## Sr2AsI (R-3m), Bi substituting for Sr, 1 in 14
r2SCAN+D3(BJ) results
net spin magnetization integrated over the cell: 1 μ_B
highest spin moment of any atom: 0.165 μ_B

## NaCaCrH6 (F-43m), Zn substituting for Cr, 1 in 4
PBEsol results
net spin magnetization integrated over the cell: 10 μ_B
highest spin moment of any atom: 2.120 μ_B

## zinc-blende AlAs (F-43m), neutral Al vacancy, 54-atom cell
HSEsol results
remark: doubtful
net spin magnetization integrated over the cell: 3 μ_B

## Rb2NiAs2 (Cmcm), neutral Rb vacancy (16-fold site), 30-atom cell
PBEsol results
net spin magnetization integrated over the cell: 1 μ_B
highest spin moment of any atom: 0.216 μ_B

## rhombohedral Ba2LaTaO6 (No. 148), cesium-for-barium substitution (Cs_Ba), doped with 25% cesium
AM05 results
net spin magnetization integrated over the cell: 1 μ_B
highest spin moment of any atom: 0.122 μ_B

## orthorhombic B4P2AsSb (No. 25), neutral boron vacancy (V_B) (next to 2 As and 2 P), 32-site supercell
r2SCAN+rVV10 results
remark: doubtful: the moment doesn't fit the electron count, so bands are partly filled on this k-mesh
net spin magnetization integrated over the cell: 1.823 μ_B
highest spin moment of any atom: 0.138 μ_B

## monoclinic CsRbTl2I4 (No. 10), lead-for-thallium substitution (Pb_Tl) (site 1 of 2), 1 out of 8
r2SCAN+rVV10 results
net spin magnetization integrated over the cell: 1 μ_B
highest spin moment of any atom: 0.476 μ_B

## orthorhombic Bi2OS2 (No. 36), tin-for-bismuth substitution (Sn_Bi) (3-fold site), 1 out of 12
r2SCAN results
net spin magnetization integrated over the cell: 1 μ_B
highest spin moment of any atom: 0.130 μ_B

## Cu3P2O8 (R3), neutral O vacancy (2-fold site), 26-atom cell
r2SCAN+rVV10 results
remark: not the ground state
net spin magnetization integrated over the cell: 6 μ_B
highest spin moment of any atom: 0.700 μ_B

## rhombohedral MgCrF6 (No. 148), indium-for-chromium substitution (In_Cr), 1 out of 4
SCAN+rVV10 results
net spin magnetization integrated over the cell: 5.002 μ_B
highest spin moment of any atom: 1.668 μ_B

## tetragonal Co3Ga2Al (No. 123), neutral nitrogen in an interstitial position (N_i), 24-site supercell
HSE06 results
net spin magnetization integrated over the cell: 8.703 μ_B
highest spin moment of any atom: 1.230 μ_B

## Ti4AlN3 (P63/mmc), Ta substituting for Al, 25% Ta
r2SCAN results
remark: doubtful: the moment doesn't fit the electron count, so bands are partly filled on this k-mesh
net spin magnetization integrated over the cell: 0.926 μ_B
highest spin moment of any atom: 0.194 μ_B